Calculated properties

r2SCAN+rVV10 with HSE06 band edges run on Ba2P2S6 [P21/c], Br on S's site, site 4e at 0.31 0.53 0.25, in the growth that favours it most finished: defect formation energy at mid-gap = 1.54 eV
r2SCAN with HSE06 band edges run on Zn₃TeS₂ [#9], S on the Te site, in the growth that favours it most finished: defect formation energy at mid-gap = 0.09 eV
r2SCAN with HSE06 band edges run on Al₂GaAs₃ [#9], As monovacancy, site 4a at 0.37 0.42 0.12, in the growth that favours it most (remark: further charges may be stable) finished: defect formation energy at mid-gap = 3.20 eV
r2SCAN with HSE06 band edges run on ordered ZnTe₀.₁₂₅Se₀.₈₇₅ [#216], Se monovacancy, site 24g at 0.5 0.25 0.25, in the growth that favours it most (remark: further charges may be stable) finished: defect formation energy at mid-gap = 1.88 eV